First-principles data

- gaseous dichlorobis(cyclopentadienyl)hafnium (HfCp2Cl2), Hf atom (bonded to 2 Cl and 10 C), free molecule: r2SCAN+rVV10 Hf-Cl bond distance 2.40 Å, smallest bonded Hf–C distance 2.48 Å, longest Hf-C bond distance 2.53 Å